First-principles data

aqueous [Hf(C3H2O4)(OH)(H2O)5]⁺, square antiprismatic, singlet, ligand bound by 2 carboxyl O; ligand, in any protonation state: malonate; ωB97M-V/SMD//B3LYP-D4 with no outer waters; intrinsic atomic orbital charge on Hf: 1.76 e; intrinsic atomic orbital charge on the malonate ligand: -1.32 e; mean intrinsic atomic orbital charge per water ligand: 0.21 e; intrinsic atomic orbital charge on the hydroxide ligand: -0.47 e; intrinsic atomic orbital charge on the most positive H: 0.444 e